DFT results

## TaMoN2 [No. 25]
DFT-LDA results
formation energy from the elements: -1.16 eV/atom

## ordered NiSe0.5Te0.5 [No. 160], sheet, 1 layer
optB88-vdW results
remark: doubtful: it includes the strain energy of another functional's geometry
formation energy from the elements: 0.06 eV/atom

## ordered SnSe1.75S0.25 [No. 1]
DFT (PBEsol) results
formation energy from the elements: -0.27 eV/atom

## Ge7C [No. 164]
LAK results
remark: doubtful: it includes the strain energy of another functional's geometry
formation energy from the elements: 0.39 eV/atom

## Hf2CN [No. 166]
PET-OMAD-S (machine-learned potential) results
formation energy from the elements: -1.56 eV/atom

## HfZrS3Te [Cm], sheet, 1 layer
rVV10 results
formation energy from the elements: -1.38 eV/atom

## PbGeSi [No. 8]
r2SCAN meta-GGA results
formation energy from the elements: 0.24 eV/atom

## ordered ZrSSe0.5Te0.5 [No. 6], sheet, 1 layer
PBE+D3(BJ) results
formation energy from the elements: -1.28 eV/atom

## GeSn2Si3N8 [Pm]
DFT (PBEsol) results
remark: doubtful
formation energy from the elements: -0.49 eV/atom

## KPb2 [Fd-3m]
DFT (PBE) results
formation energy from the elements: -0.16 eV/atom

## ordered PdSi0.25Ge0.75 [No. 146]
DFT (PBE) results
formation energy from the elements: -0.35 eV/atom

## GaAlNAs [R3m]
r2SCAN meta-GGA results
formation energy from the elements: -0.37 eV/atom